Relaxed structures from a DFT study of a Si vacancy near the interface of SiO2 on the polar faces of 4H-SiC (model 4)

They can include metastable forms and reference structures, such as a clean host or a free molecule. Learned potentials proposed many of the starting structures, and made any amorphous part.

A periodic cell (C92H8O62Si117, charge +2), relaxed in r2SCAN:
279
Lattice="11.0972 0 0 -0.4268 11.089 0 -0.2095 -0.4619 25.8273" pbc="T T T"
C 8.912 4.136 0.65
C 10.237 9.219 0.559
C 1.674 0.4 0.734
C 9.774 1.134 0.733
C 6.738 1.935 0.69
C 0.785 3.334 0.738
C 7.201 9.974 0.671
C 5.94 4.731 0.813
C 2.959 5.557 0.809
C -0.011 6.293 0.791
C 8.066 7.042 0.791
C 2.205 8.58 0.806
C 4.205 10.682 0.767
C 3.787 2.583 0.859
C 5.083 7.758 0.859
Si 6.346 0.172 1.231
Si 8.946 10.466 1.242
Si 8.483 2.387 1.286
Si 1.703 6.815 1.346
Si 9.789 7.529 1.307
Si 0.816 9.757 1.313
Si 3.372 0.846 1.39
Si 0.388 1.611 1.369
Si 2.497 3.835 1.366
Si 10.619 4.578 1.35
Si 7.65 5.314 1.366
Si 4.662 6.021 1.367
Si 6.793 8.251 1.373
Si 5.47 3.071 1.513
Si 3.862 9.002 1.546
C 6.399 0.151 3.196
C 8.512 2.361 3.21
C 9.778 7.527 3.225
C 0.799 9.731 3.222
C 8.936 10.47 3.178
C 3.384 0.849 3.324
C 0.416 1.584 3.283
C 2.513 3.834 3.274
C 10.636 4.565 3.254
C 7.644 5.301 3.264
C 4.672 6.035 3.276
C 1.689 6.838 3.283
C 6.793 8.27 3.267
C 5.5 3.071 3.354
C 3.829 9.03 3.419
Si 9.782 1.107 3.837
Si 10.187 9.238 3.843
Si 7.238 9.993 3.828
Si 1.678 0.315 3.911
Si 6.824 1.861 3.866
Si 3.78 2.598 3.907
Si 0.813 3.325 3.885
Si 8.931 4.075 3.872
Si 5.944 4.813 3.906
Si 2.95 5.568 3.882
Si -0.034 6.303 3.858
Si 8.075 7.028 3.868
Si 5.107 7.753 3.911
Si 2.075 8.569 3.932
Si 4.304 10.768 3.863
C 9.789 1.102 5.74
C 10.167 9.235 5.745
C 7.218 10.005 5.731
C 6.819 1.846 5.756
C 3.785 2.553 5.777
C 0.822 3.28 5.77
C 8.925 4.059 5.763
C 5.927 4.81 5.784
C 2.93 5.588 5.768
C -0.039 6.287 5.752
C 8.05 7.021 5.761
C 5.058 7.796 5.783
C 1.772 0.173 5.866
C 2.065 8.729 5.875
Si 8.085 0.618 6.407
Si 5.126 1.39 6.378
Si 2.097 2.037 6.436
Si 10.2 2.824 6.408
Si 7.22 3.584 6.415
Si 4.216 4.327 6.404
Si 1.233 5.037 6.393
Si 9.335 5.785 6.396
Si 6.349 6.532 6.419
Si 3.346 7.33 6.436
Si 0.315 8.01 6.421
Si 8.467 8.737 6.392
Si 5.567 9.481 6.393
Si 10.577 10.93 6.417
C 2.061 10.098 6.55
C 2.383 10.191 8.038
C 11 -0.122 8.284
C 8.041 0.61 8.293
C 5.047 1.321 8.251
C 2.058 2.102 8.293
C 10.172 2.819 8.304
C 7.191 3.557 8.302
C 4.205 4.296 8.27
C 1.209 5.042 8.268
C 9.309 5.775 8.28
C 6.319 6.523 8.291
C 3.345 7.258 8.293
C 0.324 7.994 8.289
C 8.447 8.746 8.276
C 5.465 9.495 8.262
Si 1.612 0.39 8.875
Si 6.768 1.834 8.935
Si 3.768 2.58 8.895
Si 0.773 3.336 8.931
Si 8.9 4.054 8.946
Si 5.903 4.788 8.921
Si 2.918 5.516 8.894
Si -0.083 6.253 8.904
Si 8.025 7.01 8.906
Si 5.042 7.753 8.925
Si 2.047 8.469 8.878
Si 10.149 9.245 8.92
Si 7.193 9.988 8.939
Si 4.162 10.697 8.858
Si 9.731 1.101 8.954
C 1.645 0.374 10.733
C 2.921 5.509 10.747
C 2.058 8.502 10.743
C 9.724 1.086 10.844
C 6.752 1.836 10.819
C 3.778 2.567 10.754
C 0.774 3.335 10.813
C 8.901 4.058 10.841
C 5.892 4.782 10.792
C -0.074 6.261 10.764
C 8.016 7.008 10.764
C 5.038 7.766 10.804
C 10.156 9.25 10.781
C 7.179 9.975 10.826
C 4.158 10.691 10.771
Si 9.738 7.504 11.345
Si 3.34 0.873 11.418
Si 0.346 1.601 11.41
Si 5.451 3.056 11.446
Si 2.506 3.781 11.418
Si 7.593 5.282 11.428
Si 4.607 6.022 11.401
Si 1.645 6.743 11.354
Si 6.756 8.246 11.438
Si 0.784 9.748 11.36
Si 6.316 0.112 11.455
Si 8.461 2.34 11.496
Si 10.606 4.575 11.512
Si 3.735 8.97 11.472
Si 8.887 10.443 11.529
C 1.683 6.695 13.191
C 9.733 7.503 13.156
C 0.829 9.796 13.195
C 3.382 1.02 13.331
C 0.335 1.602 13.259
C 2.619 3.661 13.31
C 7.552 5.269 13.303
C 4.585 6.026 13.263
C 6.763 8.238 13.321
C 6.317 0.113 13.352
C 8.443 2.35 13.409
C 5.295 3.007 13.355
C 3.718 8.973 13.438
C 10.635 4.599 13.506
C 8.896 10.411 13.542
C 3.76 2.567 13.772
Si 8.082 7.007 13.839
Si 1.65 0.414 13.869
Si 5.796 4.769 13.903
Si 2.918 5.456 13.882
Si -0.011 6.474 13.946
Si 5.071 7.702 13.935
Si 1.886 8.423 13.931
Si 10.332 9.1 13.949
Si 9.762 1.104 14.007
Si 6.709 1.852 14.006
Si 0.848 3.276 13.968
Si 8.844 4.105 14.035
Si 4.165 10.75 13.969
Si 7.108 9.935 14.062
H 3.742 2.572 14.865
C 0.372 8.012 15.156
O 8.416 6.964 15.445
O 1.482 0.437 15.51
O 5.62 4.889 15.525
O 2.783 5.425 15.506
O 5.343 7.492 15.544
O 10.044 1.21 15.632
O 6.897 1.9 15.629
O 0.878 3.009 15.604
O 4.216 10.674 15.605
O 8.576 4.336 15.652
O 6.722 9.867 15.679
Si 0.459 1.53 16.186
H 0.377 8.064 16.238
Si 8.427 5.73 16.509
Si 5.573 6.195 16.516
Si 5.41 10.213 16.619
Si 2.861 5.478 17.125
Si 6.7 1.846 17.236
O 7.008 6.008 17.298
O 9.751 5.718 17.418
O 1.404 6.076 17.532
O 4.264 6.261 17.47
O 6.211 0.358 17.578
O 5.508 2.876 17.569
O 4.829 9.184 17.747
O 0.566 1.451 17.767
O 3.169 4.092 17.901
O 8.006 2.022 18.191
Si -0.055 6.189 18.253
O -0.38 7.747 18.578
Si 4.452 3.426 18.657
O 10.497 10.371 19.133
Si 0.234 0.863 19.235
Si 4.577 9.588 19.315
O 3.949 -0.288 19.507
O 3.755 2.264 19.488
O 0.023 5.223 19.572
Si -0.017 8.942 19.608
O 5.372 4.313 19.681
O 1.588 8.982 19.723
O 10.103 1.762 19.809
Si 8.484 1.967 19.759
O 5.984 9.922 19.98
O 1.584 0.924 20.131
Si 3.204 0.956 20.209
O 2.234 6.443 20.239
O 4.028 8.325 20.177
O 7.911 3.378 20.365
Si 2.524 8 20.605
O 7.911 0.762 20.698
Si 6.435 3.89 20.845
Si 1.067 5.435 20.772
O 8.292 9.307 20.953
O -0.494 8.484 21.093
Si 7.065 10.337 21.063
O 1.796 4.141 21.433
O 5.811 2.599 21.594
O 8.579 6.763 21.718
O 3.637 1.09 21.781
Si 9.176 8.266 21.794
O 6.554 5.136 21.873
O 0.384 6.166 22.053
O 2.145 8.211 22.189
Si 4.578 2.169 22.518
O 6.542 10.069 22.587
Si 7.498 6.11 22.736
Si 2.462 4.378 22.911
O 3.808 3.524 22.963
Si 1.397 7.022 23.014
O 2.624 5.961 23.305
O 6.651 7.378 23.389
O 9.214 8.558 23.41
Si 6.267 8.948 23.723
O 5.215 1.554 23.895
O 8.254 5.19 23.893
O 4.664 9.028 23.988
O 1.019 1.444 24.135
O 7.68 2.562 24.06
O 10.153 3.274 24.11
O 1.519 3.939 24.133
O -0.002 10.075 24.101
O 2.994 -0.34 24.169
O 0.375 7.482 24.193
Si 10.401 8.681 24.507
Si 8.678 3.752 24.57
Si 1.496 0.015 24.691
Si 0.502 2.861 24.706
Si 6.288 2.295 24.849
Si 3.489 9.63 24.892
O 7.067 9.483 25.046
O 5.749 3.85 25.227
O 2.49 8.334 25.256
H 9.597 0.69 25.46
H 2.758 5.121 25.543
H -0.193 5.819 25.523
H 7.82 6.578 25.526
H 3.634 2.111 25.59
H 4.789 7.321 25.595

A periodic cell (C92H8O62Si117, charge +2), relaxed in r2SCAN:
279
Lattice="11.0972 0 0 -0.4268 11.089 0 -0.2095 -0.4619 25.8273" pbc="T T T"
C 8.876 4.091 0.649
C 10.209 9.192 0.57
C 1.643 0.364 0.73
C 9.741 1.097 0.742
C 6.704 1.887 0.703
C 0.756 3.296 0.724
C 7.166 9.946 0.696
C 3.766 2.552 0.832
C 5.916 4.694 0.81
C 2.94 5.51 0.779
C -0.056 6.25 0.764
C 8.035 7.011 0.791
C 2.172 8.534 0.784
C 4.168 10.637 0.774
C 5.054 7.723 0.856
Si 6.298 0.128 1.278
Si 8.445 2.344 1.299
Si 2.472 3.79 1.343
Si 10.583 4.534 1.333
Si 1.668 6.758 1.284
Si 9.759 7.497 1.301
Si 0.797 9.723 1.315
Si 8.91 10.435 1.261
Si 3.344 0.823 1.375
Si 0.357 1.574 1.365
Si 7.624 5.28 1.364
Si 4.639 5.984 1.355
Si 6.763 8.221 1.379
Si 5.444 3.036 1.514
Si 3.82 8.954 1.543
C 6.311 0.102 3.249
C 8.47 2.316 3.225
C 10.597 4.517 3.235
C 1.646 6.741 3.22
C 9.759 7.502 3.218
C 8.898 10.44 3.196
C 3.354 0.844 3.27
C 0.386 1.549 3.28
C 2.488 3.789 3.252
C 7.624 5.276 3.262
C 4.65 6.002 3.266
C 6.765 8.243 3.271
C 0.797 9.699 3.263
C 5.48 3.046 3.354
C 3.772 8.967 3.415
Si 2.932 5.508 3.842
Si -0.076 6.248 3.825
Si 10.166 9.22 3.842
Si 1.695 0.325 3.908
Si 9.757 1.074 3.853
Si 6.775 1.813 3.891
Si 3.765 2.571 3.903
Si 0.786 3.293 3.865
Si 8.897 4.034 3.869
Si 5.928 4.786 3.904
Si 8.053 7.007 3.864
Si 5.082 7.724 3.907
Si 2.041 8.428 3.854
Si 7.183 9.97 3.858
Si 4.167 10.726 3.941
C 2.917 5.524 5.732
C -0.062 6.244 5.72
C 10.209 9.236 5.733
C 9.799 1.069 5.755
C 6.782 1.816 5.781
C 3.788 2.592 5.783
C 0.794 3.282 5.753
C 8.908 4.035 5.761
C 5.93 4.804 5.782
C 8.05 7.02 5.757
C 5.041 7.77 5.78
C 7.158 9.984 5.76
C 1.85 0.24 5.865
C 4 10.72 5.887
Si 0.322 7.951 6.348
Si 8.072 0.596 6.42
Si 5.072 1.398 6.447
Si 2.107 2.124 6.428
Si 10.186 2.805 6.407
Si 7.208 3.56 6.419
Si 4.229 4.315 6.396
Si 1.217 5.017 6.375
Si 9.318 5.767 6.387
Si 6.347 6.522 6.416
Si 3.381 7.193 6.38
Si 8.46 8.745 6.394
Si 5.44 9.498 6.449
Si -0.425 10.938 6.423
C 2.627 10.674 6.552
C 2.544 10.353 8.04
C 1.225 5.058 8.248
C 3.353 7.297 8.233
C 0.391 8.036 8.219
C -0.055 -0.102 8.289
C 8.061 0.622 8.308
C 5.09 1.385 8.314
C 2.081 2.14 8.287
C 10.189 2.832 8.303
C 7.216 3.583 8.308
C 4.221 4.327 8.265
C 9.338 5.797 8.269
C 6.34 6.54 8.289
C 8.483 8.76 8.275
C 5.509 9.501 8.319
Si 2.096 8.553 8.809
Si 1.646 0.422 8.874
Si 3.796 2.612 8.921
Si 0.789 3.356 8.929
Si 8.925 4.076 8.945
Si 5.925 4.809 8.922
Si 2.929 5.541 8.878
Si -0.046 6.281 8.876
Si 8.05 7.029 8.9
Si 5.073 7.781 8.924
Si 10.184 9.27 8.893
Si 4.246 10.745 8.923
Si 9.754 1.114 8.954
Si 6.799 1.867 8.958
Si 7.223 9.995 8.951
C 1.683 0.411 10.732
C 2.946 5.544 10.73
C -0.041 6.3 10.738
C 2.099 8.555 10.691
C 9.757 1.11 10.846
C 6.791 1.866 10.842
C 3.801 2.604 10.774
C 0.799 3.366 10.81
C 8.932 4.086 10.84
C 5.917 4.806 10.793
C 8.043 7.031 10.757
C 5.058 7.783 10.802
C 10.196 9.271 10.759
C 7.217 9.998 10.839
C 4.211 10.73 10.817
Si 1.677 6.789 11.323
Si 9.767 7.533 11.33
Si 0.819 9.783 11.343
Si 3.376 0.906 11.434
Si 0.377 1.63 11.41
Si 2.529 3.816 11.421
Si 7.619 5.307 11.426
Si 4.633 6.047 11.399
Si 6.783 8.27 11.437
Si 6.362 0.142 11.482
Si 8.496 2.367 11.505
Si 5.482 3.082 11.458
Si 10.636 4.609 11.502
Si 3.77 9.004 11.468
Si 8.923 10.464 11.525
C 9.76 7.53 13.142
C 1.712 6.733 13.163
C 0.861 9.825 13.179
C 3.412 1.051 13.346
C 0.365 1.632 13.26
C 2.643 3.696 13.314
C 7.579 5.295 13.3
C 4.61 6.05 13.261
C 6.787 8.262 13.319
C 6.355 0.142 13.374
C 8.476 2.379 13.417
C 5.324 3.034 13.365
C 3.746 9 13.433
C 10.666 4.632 13.498
C 8.93 10.434 13.54
C 3.787 2.6 13.781
Si 8.11 7.034 13.831
Si 1.679 0.441 13.869
Si 5.822 4.796 13.906
Si 2.941 5.492 13.875
Si 0.02 6.506 13.929
Si 5.096 7.727 13.932
Si 1.916 8.453 13.918
Si 10.364 9.126 13.938
Si 9.792 1.129 14.007
Si 6.742 1.88 14.022
Si 0.874 3.305 13.97
Si 8.874 4.135 14.033
Si 4.197 10.775 13.976
Si 7.141 9.956 14.07
H 3.765 2.612 14.874
C 0.406 8.039 15.141
O 8.445 6.997 15.436
O 1.501 0.456 15.511
O 5.643 4.917 15.527
O 2.797 5.474 15.5
O 5.362 7.519 15.543
O 10.066 1.231 15.632
O 6.93 1.932 15.644
O 0.899 3.03 15.607
O 8.604 4.369 15.649
O 4.245 10.674 15.611
O 6.758 9.875 15.688
Si 0.479 1.55 16.188
H 0.409 8.088 16.224
Si 8.453 5.764 16.502
Si 5.597 6.224 16.516
Si 5.441 10.215 16.624
Si 2.881 5.513 17.12
Si 6.71 1.86 17.248
O 7.035 6.043 17.293
O 9.779 5.754 17.405
O 1.429 6.118 17.531
O 4.288 6.285 17.471
O 6.239 0.364 17.577
O 5.498 2.871 17.567
O 0.572 1.459 17.77
O 4.861 9.191 17.759
O 3.18 4.119 17.888
O 7.998 2.043 18.224
Si -0.033 6.221 18.249
O -0.364 7.774 18.588
Si 4.448 3.437 18.654
Si 0.227 0.882 19.24
O 10.479 10.391 19.154
Si 4.564 9.618 19.314
O 3.917 -0.265 19.444
O 3.734 2.291 19.493
O 0.041 5.239 19.555
Si -0.032 8.963 19.634
O 5.377 4.314 19.678
O 10.106 1.793 19.813
Si 8.486 1.977 19.788
O 1.57 9.014 19.776
O 5.939 10.004 20.014
O 1.573 0.943 20.137
Si 3.192 0.965 20.19
O 2.241 6.466 20.244
O 4.016 8.365 20.192
O 7.904 3.38 20.404
Si 2.518 8.022 20.631
O 7.949 0.759 20.735
Si 1.077 5.448 20.762
Si 6.419 3.888 20.859
O 8.232 9.262 20.95
O 10.567 8.492 21.107
Si 7.053 10.345 21.088
O 1.801 4.147 21.414
O 5.787 2.598 21.602
O 8.57 6.736 21.74
O 3.639 1.06 21.761
Si 9.141 8.25 21.803
O 6.52 5.136 21.886
O 0.382 6.166 22.042
O 2.141 8.203 22.219
Si 4.557 2.143 22.52
O 6.54 10.069 22.614
Si 7.478 6.092 22.753
Si 2.434 4.357 22.909
O 3.766 3.481 22.983
Si 1.383 7.008 23.028
O 2.604 5.937 23.32
O 6.641 7.367 23.408
O 9.177 8.55 23.419
Si 6.252 8.938 23.738
O 5.191 1.513 23.891
O 8.222 5.151 23.901
O 4.644 9.006 23.983
O 1.004 1.413 24.126
O 7.649 2.512 24.061
O 10.112 3.222 24.106
O 1.459 3.921 24.106
O -0.022 10.044 24.094
O 2.976 -0.363 24.172
O 0.337 7.452 24.195
Si 10.372 8.659 24.51
Si 8.641 3.706 24.57
Si 1.474 -0.016 24.687
Si 0.468 2.825 24.692
Si 6.261 2.242 24.857
Si 3.468 9.601 24.892
O 7.029 9.479 25.071
O 5.731 3.804 25.227
O 2.454 8.309 25.236
H 9.555 0.65 25.469
H 2.766 5.06 25.514
H -0.267 5.775 25.495
H 7.784 6.55 25.526
H 3.629 2.099 25.565
H 4.767 7.296 25.591

A periodic cell (C92H8O62Si117, charge +4), relaxed in r2SCAN:
279
Lattice="11.0972 0 0 -0.4268 11.089 0 -0.2095 -0.4619 25.8273" pbc="T T T"
C 8.905 4.137 0.642
C 10.234 9.218 0.553
C 7.199 9.972 0.649
C 1.669 0.4 0.726
C 9.77 1.137 0.725
C 6.733 1.938 0.685
C 0.778 3.335 0.731
C 3.779 2.585 0.85
C 5.935 4.725 0.795
C 2.956 5.557 0.8
C -0.017 6.293 0.783
C 8.062 7.044 0.781
C 5.077 7.758 0.849
C 2.206 8.581 0.788
C 4.203 10.684 0.758
Si 6.339 0.18 1.225
Si 8.943 10.474 1.236
Si 8.476 2.393 1.281
Si 10.61 4.581 1.345
Si 1.694 6.821 1.339
Si 9.784 7.535 1.303
Si 0.805 9.766 1.309
Si 3.362 0.851 1.382
Si 0.381 1.616 1.363
Si 2.485 3.838 1.36
Si 7.646 5.321 1.36
Si 4.654 6.028 1.365
Si 6.785 8.256 1.366
Si 5.459 3.07 1.508
Si 3.86 9.011 1.541
C 6.396 0.153 3.189
C 8.507 2.363 3.205
C 10.629 4.568 3.249
C 9.773 7.529 3.219
C 0.794 9.734 3.216
C 8.931 10.473 3.171
C 3.378 0.851 3.317
C 0.41 1.586 3.278
C 5.494 3.072 3.349
C 2.506 3.836 3.268
C 7.636 5.304 3.257
C 4.666 6.037 3.269
C 1.683 6.843 3.274
C 6.788 8.273 3.26
C 3.823 9.033 3.412
Si 9.778 1.109 3.833
Si 10.182 9.239 3.838
Si 7.235 9.995 3.824
Si 4.298 10.77 3.849
Si 1.674 0.317 3.905
Si 6.82 1.863 3.86
Si 3.774 2.599 3.903
Si 0.808 3.326 3.88
Si 8.926 4.074 3.866
Si 5.938 4.812 3.903
Si 2.944 5.568 3.876
Si -0.039 6.304 3.853
Si 8.07 7.029 3.863
Si 5.103 7.753 3.906
Si 2.07 8.571 3.928
C 9.784 1.104 5.738
C -0.044 6.291 5.748
C 10.162 9.238 5.741
C 7.213 10.008 5.727
C 6.813 1.848 5.751
C 3.779 2.554 5.774
C 0.816 3.283 5.768
C 8.918 4.062 5.758
C 5.92 4.813 5.78
C 2.924 5.592 5.764
C 8.044 7.024 5.757
C 5.052 7.8 5.779
C 1.768 0.174 5.863
C 2.061 8.733 5.872
Si 8.08 0.621 6.4
Si 5.12 1.389 6.372
Si 2.091 2.039 6.431
Si 10.194 2.827 6.402
Si 7.214 3.585 6.408
Si 4.21 4.328 6.397
Si 1.227 5.039 6.387
Si 9.329 5.788 6.389
Si 6.343 6.535 6.413
Si 3.341 7.333 6.43
Si 0.309 8.013 6.415
Si 8.461 8.74 6.385
Si 5.559 9.489 6.385
Si 10.571 10.933 6.411
C 2.055 10.102 6.545
C 2.378 10.195 8.037
C 5.04 1.325 8.249
C 10.994 -0.119 8.282
C 8.034 0.613 8.29
C 2.051 2.105 8.292
C 10.165 2.822 8.302
C 7.184 3.561 8.299
C 4.197 4.3 8.267
C 1.202 5.046 8.266
C 9.302 5.778 8.278
C 6.313 6.526 8.289
C 3.338 7.261 8.291
C 0.318 7.997 8.287
C 8.441 8.749 8.275
C 5.459 9.498 8.26
Si 4.154 10.7 8.848
Si 1.606 0.392 8.868
Si 9.724 1.104 8.946
Si 6.76 1.837 8.927
Si 3.761 2.583 8.888
Si 0.766 3.34 8.925
Si 8.893 4.058 8.94
Si 5.896 4.792 8.913
Si 2.911 5.521 8.888
Si -0.09 6.258 8.897
Si 8.019 7.014 8.899
Si 5.036 7.757 8.918
Si 2.04 8.474 8.871
Si 10.142 9.249 8.913
Si 7.185 9.99 8.931
C 1.64 0.377 10.733
C 2.914 5.51 10.746
C 2.052 8.505 10.743
C 9.718 1.089 10.843
C 6.747 1.839 10.817
C 3.771 2.57 10.752
C 0.767 3.339 10.813
C 8.896 4.061 10.841
C 5.885 4.784 10.79
C -0.08 6.264 10.766
C 8.011 7.011 10.763
C 5.032 7.768 10.804
C 10.15 9.255 10.782
C 7.174 9.978 10.825
C 4.152 10.693 10.77
Si 9.728 7.512 11.346
Si 3.334 0.879 11.416
Si 0.338 1.607 11.41
Si 5.44 3.059 11.444
Si 2.498 3.786 11.419
Si 7.58 5.287 11.429
Si 4.596 6.027 11.401
Si 1.637 6.75 11.355
Si 6.746 8.252 11.439
Si 0.776 9.756 11.361
Si 6.305 0.118 11.453
Si 8.452 2.345 11.496
Si 10.597 4.581 11.515
Si 3.726 8.975 11.47
Si 8.877 10.45 11.53
C 1.683 6.697 13.191
C 9.73 7.504 13.159
C 0.828 9.801 13.199
C 6.311 0.117 13.35
C 3.382 1.024 13.331
C 0.335 1.605 13.26
C 2.617 3.66 13.312
C 7.541 5.267 13.303
C 4.578 6.023 13.263
C 6.758 8.238 13.32
C 8.443 2.353 13.408
C 5.287 3.004 13.353
C 3.712 8.971 13.437
C 10.628 4.603 13.509
C 8.888 10.414 13.539
C 3.769 2.554 13.781
Si 1.655 0.41 13.887
Si 5.797 4.761 13.923
Si 2.918 5.446 13.901
Si 8.086 6.998 13.857
Si 1.889 8.411 13.947
Si 9.772 1.098 14.023
Si 6.721 1.845 14.026
Si 0.853 3.27 13.983
Si -0.005 6.467 13.965
Si 5.076 7.689 13.952
Si 10.348 9.085 13.97
Si 4.168 10.738 13.986
Si 8.848 4.1 14.054
Si 7.111 9.926 14.083
H 3.748 2.564 14.874
C 0.382 8.003 15.169
O 1.478 0.438 15.518
O 5.609 4.887 15.534
O 2.775 5.426 15.515
O 8.419 6.957 15.454
O 10.048 1.209 15.639
O 6.902 1.898 15.637
O 0.877 3.005 15.612
O 5.349 7.482 15.551
O 4.217 10.668 15.613
O 8.563 4.334 15.657
O 6.715 9.86 15.685
Si 0.46 1.531 16.212
H 0.388 8.052 16.251
Si 8.424 5.725 16.532
Si 5.566 6.19 16.539
Si 5.406 10.208 16.642
Si 2.85 5.474 17.145
Si 6.699 1.849 17.255
O 7.003 6.003 17.307
O 9.755 5.706 17.417
O 1.393 6.072 17.531
O 4.252 6.264 17.476
O 6.218 0.356 17.583
O 5.496 2.869 17.561
O 0.567 1.451 17.785
O 4.824 9.174 17.752
O 3.165 4.084 17.899
O 8.007 2.033 18.196
Si -0.061 6.184 18.27
O -0.391 7.743 18.576
Si 4.444 3.414 18.663
O 10.491 10.367 19.133
Si 0.228 0.856 19.255
Si 4.569 9.576 19.327
O 3.942 -0.299 19.506
O 3.746 2.251 19.487
O 0.014 5.211 19.578
Si -0.023 8.937 19.609
O 5.368 4.304 19.677
O 1.582 8.971 19.718
O 10.1 1.762 19.819
Si 8.483 1.972 19.769
O 5.98 9.915 19.977
O 1.579 0.912 20.145
Si 3.199 0.943 20.213
O 2.221 6.433 20.239
O 4.023 8.311 20.182
O 7.909 3.384 20.371
Si 2.515 7.991 20.605
O 7.9 0.765 20.695
Si 6.429 3.888 20.847
Si 1.058 5.423 20.779
O 8.29 9.313 20.954
O -0.499 8.474 21.093
Si 7.061 10.339 21.058
O 1.794 4.132 21.439
O 5.809 2.594 21.595
O 8.565 6.763 21.709
O 3.635 1.08 21.784
Si 9.168 8.263 21.787
O 6.539 5.133 21.876
O 0.375 6.153 22.06
O 2.136 8.206 22.189
Si 4.573 2.164 22.513
O 6.533 10.07 22.582
Si 7.487 6.11 22.727
Si 2.464 4.375 22.911
O 3.808 3.518 22.971
Si 1.391 7.013 23.01
O 2.623 5.959 23.309
O 6.646 7.376 23.395
O 9.204 8.548 23.408
Si 6.261 8.945 23.707
O 5.207 1.547 23.896
O 8.244 5.196 23.892
O 4.66 9.021 23.99
O 1.006 1.444 24.128
O 7.676 2.563 24.056
O 10.149 3.283 24.105
O 1.525 3.938 24.141
O -0.009 10.071 24.096
O 2.987 -0.338 24.162
O 0.375 7.477 24.198
Si 10.398 8.674 24.491
Si 8.673 3.758 24.553
Si 1.486 0.016 24.674
Si 0.497 2.865 24.692
Si 6.283 2.291 24.835
Si 3.485 9.635 24.878
O 7.055 9.495 25.04
O 5.751 3.855 25.223
O 2.478 8.34 25.254
H 9.593 0.694 25.451
H 2.754 5.123 25.534
H -0.198 5.82 25.514
H 7.818 6.577 25.515
H 3.628 2.115 25.58
H 4.784 7.321 25.585
